Calculated properties

hydroxylated α-cristobalite SiO₂(101) (single silanols, 4.9 OH/nm²), band of the Si-O stretch of OH bonded to Si (mixed with the bend of OH bonded to Si; motion of the slab's own bonds; the higher in wavenumber of 2 such; 2 modes per cell) at the reacting site after the step O-SiMe3* + AlMe2(OiPr) → O-AlMe(OiPr)* + SiMe4 (earlier: SiMe3(NMe2) binds at O-H and loses NMe2 as HNMe2), simulation cell of 1.6 nm² by rev-vdW-DF2 (remark: the product may have lower forms) → average bond length for the stretching mode 1.622 angstrom
bare AlN(10-10), ordered monolayer of the phosphonic acid C11H26NO3P (R-PO(OH)2 → RPO3H* + H*, R = 11-aminoundecyl, H* on a surface anion) by r2SCAN+rVV10 on rev-vdW-DF2 geometries (remark: not checked against measurements; a small difference, which magnifies errors; at one density or more, protons moved, so the layer isn't quite the equation's product; at one density or more, the molecules pull a cation off the surface, and may etch it) → reaction energy per additional molecule as coverage goes from 3.24 to 4.32 nm⁻² (negative if favourable) -4.4 eV
amorphous InGaZnO₄ with 6.9 OH/nm², band of the bend of OH bonded to Ga (one mode per cell) at the reacting site before the step O-Si(SiCl3)Cl2* + H2O → O-Si(SiCl3)Cl(OH)* + HCl (earlier: Si2Cl6 binds at O-H and loses Cl as HCl; SiCl3 = trichlorosilyl), simulation cell of 1.2 nm² by rev-vdW-DF2 (remark: not checked against measurements; one small patch, and a learned potential made the glass) → infrared band strength per cell for out-of-plane polarisation 8.6 km/mol
monoclinic ZrO2 [P21/c], N on O's site next to Ti on Zr's site, charge +3, at a 3-fold site of O, C1 symmetry by HSE06 at r2SCAN's lattice → average N–O bond length over 2 bonds to the defect N 1.419 angstrom
C₂H₆* → C₂H₅* + H* on Si-terminated HfSi(210) (b < c < a) by rev-vdW-DF2 (remark: not checked against measurements) → energy of reaction with all species adsorbed separately 0.60 eV
Cu₃Al [Pmmn, no. 59], O at a vacancy of Cu near Cu on Al's site, with b the longer of the a and b axes by RPBE + defect scattering theory (remark: not checked against measurements) → direction-averaged residual resistivity per atomic percent in the dilute limit 14.7 μΩ cm per at.%
gaseous ScCl3(py), name: trichloro(pyridine)scandium by G0W0@ωB97X-D3(BJ)//ωB97X-D3(BJ) (remark: not checked against measurements) → binding energy of occupied level 19, counted from the highest, with levels of like energy grouped 26.6 eV, binding energy of occupied level 20, counted from the highest, with levels of like energy grouped 30.7 eV, binding energy of occupied level 21, counted from the highest, with levels of like energy grouped 39.4 eV
hexagonal GaN, complex of N-site F and N-site S, most stable geometry for each charge state by DD-r2SCAN (remark: not checked against measurements) → lowest eigenvalue of the elastic dipole tensor in charge state +1, with the Fermi level at the VBM (positive for lattice expansion) 15.0 eV, intermediate principal value of the elastic dipole tensor (positive = expansive) for charge state +1, Fermi level at the VBM 24.1 eV, P_1 in the +1 charge state for E_F = E_v (elastic dipole principal values ordered P_1 ≥ P_2 ≥ P_3, positive for dilatation of the crystal) 31.6 eV
NbSi₂ [P6₂22, no. 180], Rh in solid solution, chemical potentials bounded by the elemental phases or spontaneous vacancy formation, competing compounds not considered by RPBE on r2SCAN geometries (remark: the same calculation in r2SCAN missed its lab check; this route is in doubt) → equilibrium activation energy for diffusion by the Nb vacancy mechanism, relative to its most stable site (Nb-rich limit) 8.62 eV, equilibrium E_a for Nb-vacancy-assisted diffusion from the ground-state site, Si-rich 6.36 eV
a bilayer of α-In2Se3-type Al2Se3 (fourfold side down) on α-In2Se3-type Al2Se3 (fourfold side up) in AcBbA BcCaB stacking, sites lettered from the bottom, anions in capitals by HSE06 on r2SCAN+rVV10 geometries (remark: not checked against measurements) → calculated electronic band gap 2.27 eV
Rh [Fm3̄m, no. 225], C_i-O_i defect pair, supercell: 108 sites, separation: 4.15 Å, shared host neighbors: none, Rh neighbors: 6 for C, 4 for O by RPBE on rescaled r2SCAN geometries (remark: not checked against measurements; may not be converged with the cell's size) → E_b (positive if bound) 0.025 eV
polar orthorhombic (Pca21) ZrO₂ with Ca on 6.25% of the cation sites and Nb on 12.5% of the cation sites, fully relaxed Zr₂₆Nb₄Ca₂O₆₄ supercell, one special quasi-random structure by LDA (remark: not checked against measurements) → bulk modulus K (VRH) 216 GPa, Hill-averaged shear modulus 101 GPa
reaction N2* → 2 N* on Si-terminated tetragonal WSi2(112) precovered with 14.5 Si per nm², A = 1.24 nm² by RPBE//rev-vdW-DF2 (remark: the surface itself rearranges; the layer rearranges into a lower form than its reference; an adsorbed state may be short-lived; the barrier may be far too high, as the path may not begin at the reactant's lowest pose; the search may have missed a lower arrangement of the layer) → E_a from the adsorbed reactant 1.64 eV
amorphous GeSe, reaction Ge-Ge + NH3 → Ge-NH2 + H-Ge of one molecule with one Ge-Ge bond, at one 2.5 Å bond picked for a low transition state, with the attacked Ge bonded to 4 Ge, and the leaving Ge to 3 Se and 1 Ge at angles of 92°, 93° and 148° to the bond by PBE0-D3(BJ) on r2SCAN+rVV10 geometries (remark: barely checked against measurements; a learned potential made the glass; probably about 0.2 eV too low, to judge by coupled cluster on molecules; a higher saddle may lie on the way) → E(TS) − E(free molecule) − E(empty glass) 1.42 eV, barrier height from the molecule's lowest-energy configuration adjacent to the bond 0.91 eV
zinc-blende SiGe, complex of Si-site P and a missing Ge atom, chemically ordered alloy, total spin moment of 1 μ_B in the 0 charge state and 0 μ_B in the -1 charge state by r²SCAN (remark: the same atoms are lower as another defect; such values missed their lab check) → effective phonon frequency ħΩ for charge state 0 in the 0/-1 configuration coordinate diagram 12 meV, reorganisation energy λ for q = -1, starting at the q = 0 equilibrium geometry 0.34 eV, S_HR in charge state -1, from the geometry of charge state 0 21, effective phonon frequency ħΩ for charge state -1 in the 0/-1 configuration coordinate diagram 16 meV, PL band width W(0 K) for electron capture by the 0 state 0.06 eV
SiH2N(CH3)2 adsorbed on Si-terminated C54-TiSi2(111) precovered with 8.8 Si per nm², 1.36 nm² cell by optB88-vdW//rev-vdW-DF2 (remark: the same calculation in rev-vdW-DF2 missed its lab check on clean surfaces) → formation energy referenced to gas-phase CH₄, NH₃, SiH₄ and H₂ 0.64 eV, adsorption energy penalty vs. the clean surface (positive = weaker binding) 0.28 eV
reaction AlH2(N(CH3)3)* → AlH2* + N(CH3)3* on Al/Cu-terminated θ-CuAl2(101) by RPBE//rev-vdW-DF2 → E_a from the adsorbed reactant 0.70 eV
amorphous In-Ga-Zn oxide (In:Ga:Zn = 1:1:4), O atom (of a hydroxyl; neighbours Zn at 1.99 Å (which has 4 O), In at 2.17 Å (6 O), Ga at 2.27 Å (5 O); H at 0.982 Å; 0.98 Å from the defect) at interstitial H (charge +1; as a hydroxyl; nearest metals Zn at 2.3 Å, Ga at 2.6 Å, Ga at 2.7 Å, In at 2.9 Å and Zn at 2.9 Å), 1 eV broadening, energy scale calibrated to ZnO's measured peak by r2SCAN with a full core hole (remark: such values missed their lab check; a learned potential made the glass) → E_onset (O K-edge, σ = 0.25 Mb) 533.71 eV, spectral centroid E_c of the oxygen K-edge absorption in the range 528 to 548 eV 539.42 eV, O K-edge XAS peak position (1st of 3 peaks) 536.1 eV, O K-edge XAS peak position (peak 2 of 3) 538.5 eV, energy of the 3rd of 3 peaks in the O K-edge XAS spectrum 543.1 eV
2-electron reduction of aqueous [PtCl(OH)₄(H₂O)]⁻ to [PtCl(OH)₂(H₂O)]⁻ with uptake of 2 H⁺ and loss of 2 H₂O by PBE0-D3(BJ)/SMD//B3LYP-D4 with 12 explicit outer waters (remark: the method's mean absolute error on like measurements is 0.19 V) → standard electrode potential vs SHE 0.99 V
one Br atom on free-standing monolayer 1H-MoS2 with one S vacancy in the upper face by HSE06-D3(BJ) on r2SCAN+rVV10 geometries (remark: barely checked against measurements) → E_ads at the preferred site (vs. isolated atom, > 0 if bound) 3.15 eV, deepest-site energy with respect to half a Br₂ molecule -2.00 eV, deepest-site energy referenced to an adatom on the defect-free sheet -2.42 eV
HfSiO₄ [I4₁/amd, no. 141], N interstitial by r2SCAN with HSE06 band edges (remark: a lower state may be missing) → no-phonon line energy for electron trapping by the defect in charge state 0 4.19 eV, Franck–Condon shift for electron capture at charge 0 1.58 eV, mean phonon energy E_ph for capture of an electron by the 0 charge state 78 meV, lower-bound Huang-Rhys factor for capture of an electron by the defect with charge 0 20.2, classical electron capture barrier for charge state 0 1.08 eV, PL band width W(300 K) for electron capture by the 0 state 0.87 eV
Ti₃SiC₂ [P6₃/mmc, no. 194], vacancy-mediated Ca diffusion, replacing silicon, with a silicon-site vacancy as its partner by r²SCAN (remark: not checked against measurements; activation energies built on it missed their lab check) → barrier to migration parallel to the (001) plane 0.87 eV, maximum saddle-point energy of the dopant-moving jumps, with the lowest dopant–vacancy pair as zero 0.85 eV
reaction Ru(tmm)(CO)3* → Ru(CH2C(CH)CH2)(CO)3* + H* on Al/Ru-terminated RuAl(110), tmm: trimethylenemethane by harmonic transition-state theory on RPBE//rev-vdW-DF2 → log10 of the probability of reaction per surface impingement from the gas at 300 °C -1.1
a-Sc₂O₃, reaction Sc-O + HF → Sc-F + H-O of one molecule with one Sc-O bond, for one 2.06 Å bond chosen for a low-energy transition state, attacked Sc bonded to 6 O, leaving O bonded to 4 Sc at 98°, 103° and 145° to that bond by PBE0-D3(BJ) on r2SCAN+rVV10 geometries (remark: a learned potential made the glass) → calculated band gap at Γ of the host cell before the molecule is added 5.94 eV